DFT results

Q: What does r2SCAN give for LaAu (Cmcm, orthorhombic) (r²SCAN geometry, a < c < b setting)?
A: The average carrier speed at the Fermi level is 5.69 ×10⁵ m/s.

Q: What does PBEsol give for BaPtSb (P-6m2, hexagonal) (r2SCAN-relaxed structure) (remark: without dispersion, so weakly bound layers or chains may lie too far apart)?
A: The average carrier speed at the Fermi level is 6.30 ×10⁵ m/s.

Q: What does PBEsol give for Y3Ge4 (Cmcm, orthorhombic) (crystal structure from r²SCAN, cell edges a, b, c in order of increasing length)?
A: The average carrier speed at the Fermi level is 5.10 ×10⁵ m/s.

Q: What does PBEsol give for YIr4B4 (P4_2/n, tetragonal) (r2SCAN-relaxed structure)?
A: The average carrier speed at the Fermi level is 3.47 ×10⁵ m/s.

Q: What does r2SCAN give for LuAuIn (P-62m, hexagonal) (r2SCAN-relaxed structure)?
A: The average carrier speed at the Fermi level is 6.83 ×10⁵ m/s.

Q: What does r²SCAN + spin-orbit coupling give for Zr3Rh5 (Cmcm, orthorhombic) (r2SCAN-relaxed structure, b < c < a)?
A: The average carrier speed at the Fermi level is 3.83 ×10⁵ m/s.

Task: estimate the LAK result for Lu4PdGa12 (Im-3m) (r2SCAN structure).
Answer: average carrier speed at the Fermi level 7.47 ×10⁵ m/s

Q: What does HSE06 give for Al4Ca (I4/mmm, tetragonal) (r2SCAN-relaxed structure)?
A: The average carrier speed at the Fermi level is 9.44 ×10⁵ m/s.

Task: estimate the HSE06 result for bismuth iridate pyrochlore (r2SCAN-relaxed structure).
Answer: average carrier speed at the Fermi level 4.37 ×10⁵ m/s

Task: estimate the PBEsol result for HfBe5 (P6/mmm, hexagonal) (r2SCAN-relaxed structure).
Answer: average carrier speed at the Fermi level 5.10 ×10⁵ m/s

Q: What does r2SCAN give for TaFeP (Pnma) (r2SCAN structure, axes b < a < c)?
A: The average carrier speed at the Fermi level is 2.75 ×10⁵ m/s.

Q: What does r2SCAN give for Sc2Ir (Fd-3m) (r2SCAN structure)?
A: The average carrier speed at the Fermi level is 1.28 ×10⁵ m/s.